Ti2N2O in Cmc21 by DD-r2SCANH -> computed band-gap energy 3.60 eV
AlTe in Fm-3m, no. 225 by TM -> mean density of states in a window of roughly ±0.2 eV centred on EF 0.446 states/eV per atom, Fermi velocity averaged over the Fermi surface 9.703 10⁵ m/s
Rb2PdOSe in Imm2 by PET-OMat-S (machine-learned potential) -> volume per atom 25.1 Å³ per atom
Ba4N2HCl in R-3m, no. 166 by GGA-PBEsol -> CBM effective mass 0.72 m₀